Calculations on CoAgGe (cobalt silver germanide) (I4/mmm, #139) with r2SCAN meta-GGA (remark: the magnetic order is undecided) yield a net spin moment of 0.0 μB/atom.
With r2SCAN+rVV10, we obtain for NiHfSe4 (nickel hafnium selenide) (P2/m, #10) (remark: the magnetic order is undecided) a net spin moment of 0.0 μB/atom.
Calculations on BiBeNiO4 (bismuth beryllium nickel oxide) (Pnma, #62) with r2SCAN+U yield a net spin moment of 0.1 μB/atom.
With r2SCAN+rVV10, we obtain for NiHfTe4 (nickel hafnium telluride) (P-3m1, #164) a net spin moment of 0.0 μB/atom.
With r2SCAN meta-GGA, we obtain for TiInC (P4/nmm) a net spin moment of 0.0 μB/atom.
Calculations on molybdenum dinitride (P6_3/mmc, #194) with r2SCAN meta-GGA yield a net spin moment of 0.0 μB/atom.
Calculations on intermetallic FeCo2Al3 (P4/mmm, #123) with r2SCAN meta-GGA yield a net spin moment of 0.0 μB/atom.
With r2SCAN meta-GGA, we obtain for Ce3EuErN5 (C2/m) (remark: 4f moments left out) a net spin moment of 0.8 μB/atom.
With r2SCAN meta-GGA, we obtain for anti-La2O3-type magnesium nitride a net spin moment of 0.0 μB/atom.
With r2SCAN+U, we obtain for Ni5SnF12 (nickel tin fluoride) (I4_1md, #109) a net spin moment of 0.0 μB/atom.
With r2SCAN+rVV10, we obtain for TaCo3CuAs4 (Pm) (remark: the magnetic order is undecided) a net spin moment of 0.1 μB/atom.
With r2SCAN meta-GGA, we obtain for Y2PtO5 (P21/c) a net spin moment of 0.0 μB/atom.
With r2SCAN meta-GGA, we obtain for Bi3Os3O11 (bismuth osmium oxide) (Pn-3, #201) (remark: the magnetic order is undecided) a net spin moment of 0.0 μB/atom.
Calculations on Fe5Si (iron silicide) (P6_3/mmc, #194) with r2SCAN meta-GGA yield a net spin moment of 2.1 μB/atom.
With r2SCAN meta-GGA, we obtain for intermetallic Fe2OsAl (F-43m, #216) a net spin moment of 1.5 μB/atom.
With r2SCAN meta-GGA, we obtain for Na2CuCoSe2 (sodium copper cobalt selenide) (Pmma, #51) a net spin moment of 0.0 μB/atom.
Calculations on AgCrF7 (silver chromium fluoride) (C2/m, #12) with r2SCAN+U+rVV10 (remark: the magnetic order is undecided) yield a net spin moment of 0.1 μB/atom.
Calculations on MgTa2N4 (magnesium tantalum nitride) (P2/c, #13) with r2SCAN meta-GGA yield a net spin moment of 0.0 μB/atom.
With r2SCAN meta-GGA, we obtain for Hf2Ni5N (hafnium nickel nitride) (Cmcm, #63) (remark: the magnetic order is undecided) a net spin moment of 0.1 μB/atom.
With r2SCAN meta-GGA, we obtain for ScMg2Si2 (scandium magnesium silicide) (P-1, #2) a net spin moment of 0.0 μB/atom.
With r2SCAN+rVV10, we obtain for Ni3Ga2Sb4 (nickel gallium antimonide) (P2_1/c, #14) a net spin moment of 0.0 μB/atom.
With r2SCAN meta-GGA, we obtain for intermetallic SrRhAl (Cmcm, #63) a net spin moment of 0.0 μB/atom.
With r2SCAN+rVV10, we obtain for RuPtP4 (ruthenium platinum phosphide) (P2_1, #4) a net spin moment of 0.0 μB/atom.
Calculations on sodium niobate (Pbcm, #57) with r2SCAN meta-GGA yield a net spin moment of 0.0 μB/atom.
With HSEsol, we obtain for CsBPO4F (P3, #143) a net spin moment of 0.0 μB/atom.
Calculations on intermetallic Ti2WIn (P4/mmm, #123) with r2SCAN meta-GGA yield a net spin moment of 0.0 μB/atom.
With r2SCAN meta-GGA, we obtain for Sr2MnCrAsO3 (P4/nmm, #129) a net spin moment of 0.0 μB/atom.
With r2SCAN+U, we obtain for GaVO3 (gallium vanadium oxide) (C2/c, #15) a net spin moment of 0.0 μB/atom.
Calculations on Ca2Gd2O5 (calcium gadolinium oxide) (P-3, #147) with r2SCAN meta-GGA yield a net spin moment of 0.0 μB/atom.
Calculations on SrLa2MoO7 (strontium lanthanum molybdenum oxide) (P2_1/c, #14) with HSE06 hybrid DFT yield a net spin moment of 0.0 μB/atom.
With r2SCAN meta-GGA, we obtain for Li9Ca2MgOF13 (I4/mmm, #139) a net spin moment of 0.0 μB/atom.
Calculations on MgNi10Fe14O32 (magnesium nickel iron oxide) (C2/m, #12) with r2SCAN meta-GGA yield a net spin moment of 0.0 μB/atom.